PBEsol+SOC predicts that Ti2Co3Al (P4/mmm) has a magnetization M of 0.30 Bohr magnetons per atom.